With SevenNet-0 (machine-learned potential), we obtain for ZrNiZnAl (space group #187) a shear modulus (VRH average) of 33.38 GPa, an aggregate Young's modulus Y (VRH) of 92.65 GPa, an elastic stiffness c11 of 180.0 GPa, an elastic stiffness c12 of 125.5 GPa, an elastic stiffness c13 of 110.8 GPa and an elastic stiffness c33 of 186.7 GPa.
With PET-OMAD-S+D3(BJ) (machine-learned potential), we obtain for KAsF6 (space group R-3) (remark: without LO-TO splitting) a top zone-centre optical mode of 676 cm-1.
With LDA, we obtain for MgZr₂In (space group #69) a DOS near EF (about ±0.4 eV) of 0.910 states/eV per atom.
Calculations on MgSc₂O₄ (space group #160) (on the lattice of MgGa2O4) with HSE06 yield a computed Eg^dir of 6.000 eV.